Simulation summary

Crystal  Space group  Case  Theory  Result
Pt2Si  P-62m  -2.4% biaxial strain in the (0001) plane  PBEsol  density of states N(E) averaged over approximately EF ± 0.2 eV 0.207 states/eV per atom; elastic strain energy 11.08 meV per atom; half-trace of the in-plane stress tensor (compression negative) -5.576 GPa
CrMnO4  Cmmm  -  PBE  density of states N(E) averaged over approximately EF ± 0.2 eV 0.280 states/eV per atom; near-EF spin polarization -75.16 %; maximum atom-resolved spin moment 2.453 Bohr magnetons
delta2-MoN  -  +1.6% biaxial strain parallel to (11-20)  PBEsol  density of states N(E) averaged over approximately EF ± 0.2 eV 0.491 states/eV per atom; mean Fermi velocity ⟨vF⟩ 6.732 10⁵ m/s; elastic strain energy 11.81 meV per atom; half-trace of the in-plane stress tensor (compression negative) 12.08 GPa
Sb3Se2  P-421m  -  AM05  density of states N(E) averaged over approximately EF ± 0.2 eV 0.365 states/eV per atom
PbPd3Te4  Pmmm, No. 47  -  LDA  density of states N(E) averaged over approximately EF ± 0.2 eV 0.344 states/eV per atom
N3Ta2Zr  I4/mmm, No. 139  -  PBEsol  density of states N(E) averaged over approximately EF ± 0.2 eV 0.395 states/eV per atom
1T-PtSe2  P-3m1, No. 164  -  rev-vdW-DF2  density of states N(E) averaged over approximately EF ± 0.2 eV 0.282 states/eV per atom; mean Fermi velocity ⟨vF⟩ 4.409 10⁵ m/s; Hill-averaged shear modulus GH 37.12 GPa; E_Hill 92.29 GPa; single-crystal elastic constant C11 176.8 GPa; single-crystal elastic constant C12 58.38 GPa
La8Te  P-62m  -  PBEsol  density of states N(E) averaged over approximately EF ± 0.2 eV 1.493 states/eV per atom